bare β-Ga2O3(010), Cl atom (bonded to 2 Ga of the surface) of reacted SiH2Cl2 (split into SiH2 (on O) and 2 × Cl (on Ga)), coverage 0.73 per nm² by PBEsol ΔSCF on r2SCAN+rVV10 geometries (remark: its lab check passed, but had no case like this; the surface is metastable, as it has a lower form; other products may be lower) -> Cl 2p3/2 BE (vs. E_vac of the adsorbate-free surface, one-point calibration to experiment) 205.53 eV
Re in hcp Ru at the symmetric tilt grain boundary with boundary plane (10-11) and rotation axis [1-210], A = 0.66 nm² per solute by GGA-PBEsol (remark: the same calculation in r2SCAN missed its lab check) -> min E_seg vs. substitutional solute in bulk Ru (E_seg < 0: segregation favored) -0.09 eV
adsorbate-free W(110), surface W atom (bonded to 10 W, and to 2 C of the adsorbate; 0.1 Å above the adsorbate-free surface's top heavy atom; one of 2 alike) beside intact adsorbed benzaldehyde, at a coverage of 0.88/nm² by r2SCAN ΔSCF on r2SCAN+rVV10 geometries (remark: its lab check passed, but had no case like this) -> BE(W 4f7/2) relative to the Fermi edge with single-line experimental calibration 31.27 eV, W 4f7/2 BE shift from the substrate signal -0.12 eV, W 4f7/2 XPS shift due to initial-state effects, measured from the substrate's own peak 0.01 eV, core-hole screening contribution to the W 4f7/2 BE shift relative to the substrate signal -0.13 eV
aqueous acid attack by H₃O⁺ on cluster-modeled SiO₂ (SiF₃-OSiH₃) with hydrolytic Si-O bond rupture, associative attack at 1 molar etchant, with 4 more water molecules included explicitly by PBE0-D3(BJ)/SMD//B3LYP-D4 (remark: this method missed its lab check; probably too high, as the hydronium must stay beside the bond) -> Gibbs free energy of the reactant complex relative to the separated reactants at 25 °C 29.2 kJ/mol, ΔG‡(TS1) vs. separated reactants (Si–O formation, 25 °C) 41.5 kJ/mol, free energy of intermediate 1 (adduct) at 25 °C with respect to the separated reactants 35.8 kJ/mol, Gibbs free energy of TS2 (2 H transfers) relative to the separated reactants at 25 °C 53.9 kJ/mol, ΔG(IM2) relative to isolated reactants (adduct, T = 25 °C) 40.4 kJ/mol, TS3 free energy vs. free reactants (Si-O bond rupture, 25 °C) 51.2 kJ/mol
the second intermediate in the aqueous cleavage of the Si-N bond of SiF3-NHCH3 (a cluster model of SiCN) by water (helped by H3PO4), 3 further explicit waters, etchant at 1 mol/L, associative path; at this point: adduct by ωB97M-V/SMD//B3LYP-D4 -> Wiberg bond order between the central Si and the leaving N 0.47, IAO-derived charge of the silicon center 2.02 e, IAO charge on the leaving N -0.64 e, Wiberg bond index (WBI) for the new Si-O bond 0.64
the reaction NH3* → NH2* + H* on Rh(111) precovered with 1.3 hfac per nm², 1.57 nm² cell, hfac: hexafluoroacetylacetonate by rev-vdW-DF2 -> d(N–H) at the transition state for the bond being cleaved 1.46 angstrom, transition-state imaginary-mode wavenumber with immobile slab atoms, sign dropped 1134 cm⁻¹, net Bader charge on the adsorbate in the activated complex 0.04 e, E_ZPE(TS) − E_ZPE(IS) -0.19 eV
(101)-oriented α-cristobalite SiO₂ with a single-silanol surface concentration of 4.9 × 10¹⁴ cm⁻², N atom (in C2H7NSSb; bonded to 2 C and Sb; accepting an H bond from O) of the adsorbed product of the step O-Sb(NMe2)2* + H2S → O-Sb(NMe2)(SH)* + HNMe2 (earlier: Sb(NMe2)3 binds at O-H and loses NMe2 as HNMe2), at a coverage of 0.61/nm² by r2SCAN ΔSCF on r2SCAN+rVV10 geometries (remark: its lab check passed, but had no case like this; the product may have lower forms; less sure, as electrons probably drifted into a level that the hole pulls down) -> N 1s BE (vs. E_vac of the adsorbate-free surface, one-point calibration to experiment) 404.34 eV
amorphous HfO2 with 6.7 OH per nm², Hf atom (in C4H12HfN2; bonded to 2 N, and to 4 O of the surface) of the adsorbed product of the step O-H* + O-Hf(NMe2)3* → (O)2Hf(NMe2)2* + HNMe2 (earlier: Hf(NMe2)4 binds at O-H and loses NMe2 as HNMe2), coverage 0.84 per nm² by r2SCAN ΔSCF on r2SCAN+rVV10 geometries (remark: its lab check passed, but had no case like this; one small patch, and a learned potential made the glass; its calibration, in a metal, may not carry over; the product may have lower forms; less sure for a transition metal in a compound) -> Hf 4f7/2 BE (vs. E_vac of the adsorbate-free surface, one-point calibration to experiment) 20.24 eV